Calculated properties

transition-state theory on ωB97M-V//r2SCAN+rVV10 run on OH-terminated amorphous SiO2 (4.1 OH nm⁻²), reaction O-H* + HfI4 → O-HfI3* + HI at a full inhibitor layer of butylphosphonic acid (bound by BuPO3H2 + OH* → PC4H10O3* + H2O; 3.4 per nm²), less one molecule per cell,, cell footprint 1.45 nm², gas pressure set to 10 Pa (remark: not checked against measurements; an unconfirmed saddle; one patch of a glass that a learned potential made; the separated products may be too high; the slab has a lower form; with estimated vibrations) finished: log10 of the net rate per site in s⁻¹ at 150 °C, ignoring competing reactions = -6.0, log10 of the net rate per site in s⁻¹ at 250 °C, ignoring competing reactions = -2.3, log10 of the net rate per site in s⁻¹ at 350 °C, ignoring competing reactions = 0.1